Relaxed structures from a DFT study of the etch step *AlCl + HF(g) → *AlCl-F + H (on 1 O) (HF splitting its H-F bond) on chlorinated α-Al2O3(0001), with 5.1 terminal Cl and 5.1 bridging OH per nm²

They can include metastable forms, forms that only their symmetry keeps from distorting, and reference structures, such as a clean host or a free molecule. Many lattices were held, and may come from another functional. Learned potentials proposed many of the starting structures, and made any amorphous part.

A slab (56 Al, 14 Cl, 1 F, 15 H and 84 O atoms), relaxed in r2SCAN+rVV10 with the first 49 atoms held:
170
Lattice="12.5758 0 0 -6.2879 10.891 0 0 0 27.5" pbc="T T F"
Cl 7.958 1.451 6
Cl 3.473 2.996 6
Cl -1.035 4.543 6
Cl 7.07 6.114 6
Cl 2.557 7.667 6
Cl -1.926 9.218 6
Cl 6.163 10.778 6
H 1.761 1.189 7.833
H 9.84 2.75 7.829
H 5.354 4.301 7.833
H 0.86 5.86 7.831
H -3.632 7.416 7.831
H 4.453 8.972 7.831
H -0.038 10.528 7.832
Al 7.937 1.525 8.087
Al 3.446 3.079 8.087
Al -1.046 4.635 8.087
Al 7.04 6.192 8.087
Al 2.547 7.748 8.087
Al -1.944 9.303 8.087
Al 6.141 10.86 8.087
O 1.212 1.088 8.631
O 9.296 2.645 8.631
O 4.805 4.2 8.631
O 0.312 5.756 8.629
O -4.177 7.312 8.631
O 3.905 8.868 8.629
O -0.585 10.424 8.63
O 10.987 0.624 8.8
O 3.785 1.535 8.829
O 6.496 2.179 8.801
O -0.706 3.09 8.828
O 2.005 3.735 8.8
O 7.377 4.646 8.828
O -2.487 5.291 8.801
O 2.886 6.202 8.827
O 5.598 6.847 8.8
O -1.605 7.758 8.828
O 1.106 8.403 8.801
O 6.479 9.314 8.828
O -3.385 9.959 8.801
O 1.988 10.87 8.827
Al 5.338 1.126 9.641
Al 0.847 2.682 9.64
Al 8.931 4.238 9.641
Al 4.44 5.794 9.639
Al -0.051 7.349 9.64
Al -4.543 8.906 9.64
Al 3.542 10.462 9.64
Al 2.734 0.52 9.984
Al 10.818 2.077 9.983
Al 6.327 3.632 9.984
Al 1.836 5.188 9.984
Al -2.656 6.744 9.983
Al 5.429 8.299 9.983
Al 0.937 9.856 9.984
O 4.308 0.08 10.878
O 6.744 0.547 10.909
O 9.609 0.964 10.92
O -0.183 1.636 10.878
O 2.253 2.103 10.91
O 5.118 2.519 10.922
O 7.901 3.191 10.877
O 10.338 3.658 10.91
O 0.627 4.076 10.922
O 3.409 4.747 10.877
O 5.846 5.214 10.908
O 8.711 5.632 10.921
O -1.082 6.303 10.878
O 1.354 6.77 10.909
O 4.219 7.187 10.92
O 7.003 7.859 10.877
O -3.137 8.326 10.909
O -0.272 8.743 10.922
O 2.511 9.415 10.876
O 4.948 9.882 10.908
O -4.763 10.3 10.921
Al 12.561 0.003 11.733
Al 8.07 1.56 11.734
Al 3.579 3.116 11.735
Al -0.912 4.672 11.735
Al 7.171 6.227 11.734
Al 2.68 7.784 11.734
Al -1.811 9.339 11.735
Al 5.406 1.03 12.24
Al 0.914 2.586 12.239
Al 8.999 4.143 12.239
Al 4.507 5.698 12.239
Al 0.016 7.254 12.239
Al -4.475 8.81 12.239
Al 3.609 10.366 12.238
O 8.357 0.07 13.051
O 11.224 0.489 13.063
O 1.086 0.956 13.099
O 3.865 1.626 13.054
O 6.732 2.044 13.065
O 9.168 2.511 13.096
O -0.624 3.182 13.055
O 2.239 3.6 13.068
O 4.678 4.066 13.097
O 7.458 4.738 13.051
O -2.25 5.156 13.064
O 0.186 5.621 13.099
O 2.967 6.293 13.051
O 5.833 6.712 13.063
O 8.27 7.179 13.096
O -1.524 7.849 13.052
O 1.342 8.267 13.064
O 3.779 8.734 13.096
O 6.561 9.405 13.05
O -3.149 9.823 13.064
O -0.712 10.29 13.097
Al 2.659 0.512 13.996
Al 10.74 2.07 13.993
Al 6.252 3.625 13.996
Al 1.76 5.182 13.994
Al -2.733 6.738 13.995
Al 5.352 8.293 13.994
Al 0.862 9.848 13.996
Al 8.138 1.464 14.33
Al 3.648 3.022 14.331
Al -0.847 4.578 14.33
Al 7.239 6.133 14.328
Al 2.747 7.689 14.329
Al -1.743 9.244 14.33
Al -6.235 10.798 14.327
O 9.692 1.05 15.144
O 5.199 2.607 15.149
O 8.792 5.719 15.143
O 4.3 7.275 15.145
O -0.191 8.83 15.147
O -4.683 10.388 15.147
O 6.981 0.411 15.173
O 2.491 1.969 15.181
O -2.001 3.522 15.176
O 0.706 4.164 15.156
O 6.082 5.08 15.174
O 1.591 6.634 15.173
O -2.901 8.192 15.174
O 5.183 9.747 15.171
O 7.771 3.056 15.347
O 3.28 4.615 15.345
O -1.213 6.168 15.35
O 6.872 7.724 15.346
O 2.379 9.279 15.346
O -2.111 10.836 15.346
O -0.316 1.496 15.352
Al 5.539 1.063 15.889
Al 1.041 2.614 15.876
Al 9.13 4.177 15.89
Al 4.641 5.733 15.888
Al 0.148 7.286 15.889
Al -4.345 8.843 15.889
Al 3.74 10.396 15.89
H 11.705 1.381 16.145
H 2.733 4.516 16.145
H 6.327 7.618 16.148
H 1.837 9.17 16.15
H 7.229 2.947 16.151
H -1.759 6.059 16.15
H -2.651 10.724 16.15
Cl 5.536 1.139 17.973
Cl 1.058 2.682 17.981
Cl 9.122 4.272 17.97
Cl 4.628 5.823 17.972
Cl 0.151 7.369 17.973
Cl -4.363 8.933 17.972
Cl 3.74 10.489 17.969
H -0.826 2.444 19.382
F 11.013 2.249 19.91
